Simulation summary

Q: What does r2SCAN give for S on O's site next to interstitial F in alpha-quartz SiO2 (P3221) (charge -1) (remark: such values missed their lab check; the frozen core may make Si's shifts 10 to 20% too large)?
A: The Si 2p XPS binding energy shift from the pristine host (initial-state approximation, one atom 4.6 Å away from the defect center) is -0.66 eV.